Ba2HoTaO6 in I4/m was studied in DFT (r2SCAN) (remark: 4f moments left out), where its net moment equals 0.00 μB/atom. Ba6 Ca7 in No. 12 was studied in DFT (PBEsol), where its net moment equals 0.00 μB/atom.